| compound | symmetry | system | theory | remark | result |
|---|---|---|---|---|---|
| AcMg6Zn4 | P-6m2 | - | RPBE | - | ΔE_C (RPBE) 2.38 eV |
| Sc₂AuZn₁₆(0001) slab | R3m | - | RPBE | relaxed again to a volume 8% larger than its try's | ΔE_C (RPBE) 2.18 eV |
| Dy₂Ni₃Si₅(101) slab | Ibam | - | RPBE | - | ΔE_C (RPBE) 2.18 eV |
| Sc₅ZrCo₄(001) slab | P4/mmm | - | RPBE | - | ΔE_C (RPBE) -0.271 eV; RPBE-calculated adsorption energy E_ads for CH₃ 0.17 eV; RPBE adsorption energy difference ΔE_C − ΔE_CH₃ -0.44 eV |
| Sr₂Pd₃(100) slab | Cmce | slab: large | RPBE | - | ΔE_C (RPBE) 3.10 eV; ΔE_O (RPBE) -0.31 eV; RPBE adsorption energy difference E_ads(C) − E_ads(O) 3.417 eV |
| Zr₅Sn₃Si(101̄0) slab | P6₃/mcm | - | RPBE | - | ΔE_C (RPBE) 1.89 eV |
| SrRh₆B₄(101̄0) slab | P6/mmm | - | RPBE | - | ΔE_C (RPBE) 1.92 eV |
| Ni₈P₃(0001) slab | R3̄c | - | RPBE | - | ΔE_C (RPBE) 2.849 eV; RPBE-calculated adsorption energy E_ads for CH₃ 0.85 eV; RPBE adsorption energy difference ΔE_C − ΔE_CH₃ 2.00 eV |
| Nd₃Au₃Sb₄(110) slab | I4̄3d | - | RPBE | relaxed again to a volume 11% larger than its try's | ΔE_C (RPBE) 3.32 eV |
| Y2Rh2Si | Immm | (100) surface | RPBE | - | ΔE_C (RPBE) 2.42 eV |
| Pt₃PbP | P4/nmm | - | RPBE | +2.02 eV on another face | ΔE_C (RPBE) 2.42 eV |
| Ba₃In₃Al₂(010) slab | Cmcm | - | RPBE | - | ΔE_C (RPBE) 3.29 eV |
| GdCuZn₂(001) slab | Pnma | - | RPBE | relaxed again to a volume 9% larger than its try's | ΔE_C (RPBE) 2.10 eV |
| GdOs₂Al₂B(001) slab | P4/mmm | - | RPBE | - | ΔE_C (RPBE) 1.88 eV |
| LaPdSn₂(131) slab | Cmcm | - | RPBE | - | ΔE_C (RPBE) 3.176 eV; RPBE-calculated adsorption energy E_ads for CH₃ 0.84 eV; RPBE adsorption energy difference ΔE_C − ΔE_CH₃ 2.34 eV |
| Nd₃Pd₅Sn₅(100) slab | C2/m | - | RPBE | - | ΔE_C (RPBE) 3.066 eV; RPBE-calculated adsorption energy E_ads for CH₃ 0.85 eV; RPBE adsorption energy difference ΔE_C − ΔE_CH₃ 2.22 eV |
| MnP-type PtGe | Pnma | (011) surface | RPBE | - | ΔE_C (RPBE) 4.01 eV |
| chalcopyrite AgGaS2 | I-42d | (110) surface | RPBE | relaxed again to a volume 9% larger than its try's | ΔE_C (RPBE) 4.42 eV |
| Ba₂MgCu₂(0001) slab | R3̄m | - | RPBE | - | ΔE_C (RPBE) 3.12 eV |
| Mn3Al2Ge | Cmmm | (131) surface | RPBE | - | ΔE_C (RPBE) 2.34 eV |
| LaZn₃Si(112) slab | I4mm | - | RPBE | - | ΔE_C (RPBE) 2.98 eV |
| chalcopyrite silver gallium telluride(110) slab | - | - | RPBE | relaxed again to a volume 10% larger than its try's | ΔE_C (RPBE) 5.03 eV |
| CaPd₃Sn₂(113̄) slab | C2/m | - | RPBE | - | ΔE_C (RPBE) 3.178 eV; RPBE-calculated adsorption energy E_ads for CH₃ 0.78 eV; RPBE adsorption energy difference ΔE_C − ΔE_CH₃ 2.40 eV |
| zinc-blende magnesium telluride(110) slab | - | - | RPBE | - | ΔE_C (RPBE) 5.35 eV |
| TiCr₂(110) slab | Fd3̄m | - | RPBE | - | ΔE_C (RPBE) 0.30 eV; ΔE_O (RPBE) -2.92 eV; RPBE adsorption energy difference E_ads(C) − E_ads(O) 3.21 eV |
| Sc₄CoNi₂(0001) slab | R3̄m | - | RPBE | - | ΔE_C (RPBE) 1.78 eV |
| Sr₂PtZn₃(111) slab | Fmmm | - | RPBE | - | ΔE_C (RPBE) 3.20 eV |
| K₂NaAlAs₂(010) slab | Ibam | - | RPBE | relaxed again to a volume 11% larger than its try's | ΔE_C (RPBE) 4.79 eV |
| TiNbAs(210) slab | Pnma | - | RPBE | - | ΔE_C (RPBE) 1.69 eV |
| Mo3B2 | P4/mbm | (001) surface, slab: large | RPBE | - | ΔE_C (RPBE) 0.43 eV; ΔE_O (RPBE) -1.52 eV; RPBE adsorption energy difference E_ads(C) − E_ads(O) 1.95 eV |
| DyMgPd | P6̄2m | - | RPBE | - | ΔE_C (RPBE) 2.06 eV; RPBE adsorption energy difference E_ads(C) − E_ads(O) 5.18 eV |